crystal & system & functional & atomic spin population (Voronoi partitioning) [electrons] \\
\hline
baddeleyite-type HfO2 & Si-W pair (SiHf–WHf), charge +1, spin 1/2, about C1 symmetry, nucleus: Hf with 7 O at 2.04 to 2.25 Å, 3.42 Å from the atom with the most spin & DD-PBE0 on HSE06 geometries & 0.006 \\